Calculated properties

r2SCAN+rVV10 run on Ru(0001) surface with a monolayer of hydrogen adsorbed at fcc hollow sites, N atom (in C8H22N2Si; bonded to H, C and Si) of reacted SiH2(NHtBu)2 (turned into C8H23N2Si (with H from the slab, on Ru)), adsorbed at a surface density of 0.63 × 10¹⁴ per cm² (remark: other products may be lower) finished: bond length N-H = 1.02 Å, bond length N-C = 1.48 Å, bond length N-Si = 1.72 Å, height above the adsorbate-free surface's top heavy atom = 3.5 Å